DFT results

formula; space group; expt.; method; calculated bandgap energy [eV]
Ba2Zn3CdO6; C2; -; HISS+SOC; 3.47
orthorhombic Ga2Se3; Imm2; Ga2Se3 (phase not stated): band gap 2.0 eV; HSE06 hybrid DFT; 1.60